{"formula": "LaAu2", "sg": "Imma", "case": "(110) facet, 3.9 Å thick layer", "xc": "DFT (PBEsol)", "work function [eV]": 3.34}
{"formula": "VB3", "sg": "R-3m", "case": "(11-20) surface, 7.3 Å film", "xc": "r2SCAN meta-GGA", "work function [eV]": 4.87}
{"formula": "orthorhombic NiSi", "sg": "Pnma", "case": "(001) facet, 8.3 Å thick layer", "xc": "HSEsol", "work function [eV]": 4.58, "observed": "NiSi (Pnma): work function = 4.84 eV"}
{"formula": "CaNiCN", "case": "thin (100)-oriented layer, thickness t ≈ 9 Å (ordered-cell indices), Sr substitution at the outermost Ca sites", "xc": "r2SCAN meta-GGA", "work function [eV]": 2.54}
{"formula": "LuCuIn", "sg": "P-62m", "case": "(10-10) surface, 6.3 Å film", "xc": "HSE06 hybrid DFT", "work function [eV]": 3.41}
{"formula": "MgPt3O8", "sg": "R-3m", "case": "freestanding sheet, 2L", "xc": "r2SCAN+D3(BJ)", "work function [eV]": 7.60}
{"formula": "RuPt", "sg": "R-3m", "case": "(10-11) surface, 4.7 Å film", "xc": "r2SCAN+SOC", "work function [eV]": 5.33}
{"formula": "InSn3Se4", "sg": "P4/mmm", "case": "(110) facet, 14.8 Å thick layer", "xc": "HSE06 hybrid DFT", "work function [eV]": 4.12}
{"formula": "Ca4Mg3", "sg": "R-3", "case": "(11-20) facet, 14.9 Å thick layer", "xc": "HSEsol", "work function [eV]": 2.87}
{"formula": "Ta2MoN3", "sg": "P-62m", "case": "(10-11) facet, 9.7 Å thick layer", "xc": "DFT (PBEsol)", "work function [eV]": 4.08}
{"formula": "Ta5W", "sg": "P4/mmm", "case": "(101) facet, 12.4 Å thick layer", "xc": "WC", "work function [eV]": 3.34}
{"formula": "TiTa2Si2", "sg": "P4/mbm", "case": "(100) facet, 6.6 Å thick layer", "xc": "optB88-vdW", "work function [eV]": 4.50}
{"formula": "YScAuAg", "sg": "F-43m", "case": "(110) facet, 7.4 Å thick layer", "xc": "HISS", "work function [eV]": 3.41}
{"formula": "In4Sn", "sg": "P4/nbm", "case": "(100) facet, 12.9 Å thick layer", "xc": "HSE06 hybrid DFT", "remark": "doubtful", "work function [eV]": 4.07}
{"formula": "Pd4AuCu", "case": "thin (110)-oriented layer, around 12 Å in thickness", "xc": "r2SCAN meta-GGA", "work function [eV]": 5.15}
{"formula": "HfZrSn", "sg": "P-62m", "case": "(10-10) facet, 20.0 Å thick layer", "xc": "DFT-LDA", "work function [eV]": 4.06}
{"formula": "AgBrCl", "case": "Br_Cl^0 defect in a sheet, 36 atoms/cell", "xc": "HSEsol", "remark": "doubtful: the run may have ended in a false, metastable or unconverged electronic or spin state", "work function [eV]": 6.70}
{"formula": "CoTeS", "case": "P_S defect in a sheet, 1/12 substitution", "xc": "HSE06 hybrid DFT", "remark": "doubtful", "work function [eV]": 4.81}
{"formula": "AuAgSn2", "sg": "P21/m", "case": "(001) facet, 7.0 Å thick layer", "xc": "vdW-DF", "work function [eV]": 3.88}
{"formula": "Sc3AsTe", "sg": "P21/m", "case": "(010) facet, 3.9 Å thick layer", "xc": "r2SCAN+rVV10", "work function [eV]": 3.38}
{"formula": "TaWN", "sg": "P31m", "case": "(10-10) facet, 18.0 Å thick layer", "xc": "r2SCAN meta-GGA", "work function [eV]": 4.26}
{"formula": "Ta3Mo", "case": "(100) film, about 9 Å thick ({110} on the underlying cubic axes)", "xc": "DFT (PBEsol)", "work function [eV]": 4.74}
{"formula": "Ta5Mo", "sg": "Cmmm", "case": "(010) surface, 13.8 Å film", "xc": "HISS", "work function [eV]": 5.01}
{"formula": "NiCuIn4", "case": "thin (101)-oriented layer, film thickness ~7 Å, {111}-oriented with respect to the parent cubic axes", "xc": "HSE06 hybrid DFT", "work function [eV]": 4.09}